Crystal & Case & Method & Energy of a vacancy of Pd with the RPA's correction [eV] \\
\hline
B2 BePd & neutral vacant Pd site & r²SCAN with the RPA's correction & 2.21 \\
CsCl-type PdSc & neutral vacant Pd site & r²SCAN with the RPA's correction & 2.28 \\